Computed values

When Hf0.5Zr0.5O2:La,H (P21/c monoclinic) with 6.25% cation-site La and 3.12% anion-site H (stress-free, one quasi-random Hf15Zr15La2O62H2 cell) is calculated with r2SCAN+rVV10, the monoclinic angle is 98.5 degrees and the volume per cation site is 35.16 Å³.